Y4As3 [R-3m, rhombohedral] by r²SCAN+rVV10 -> calculated 1L band gap 0.00 eV